Computed values

formula & symmetry & functional & remark & mixing enthalpy with respect to P$\bar{4}$3m BeZn$_{3}$Se$_{4}$ and P$\bar{4}$3m BeCd$_{3}$Se$_{4}$ [meV per atom] \\
\hline
BeCd$_{2}$Se$_{4}$Zn & P$\bar{4}$2m & PET-OMAD-S+D3(BJ) (machine-learned potential) & doubtful: the cell and its end members may not have kept one structure & 10.18 \\